First-principles data

## AlSc<sub>2</sub> in P6<sub>3</sub>/mmc
vdW-DF-cx results
formation energy per atom: -0.4 eV atom⁻¹

## FeB-type HfSi
revPBE results
formation energy per atom: -0.8 eV atom⁻¹
measured: formation enthalpy = -142 kJ/mol, or -0.737 eV/atom (298 K)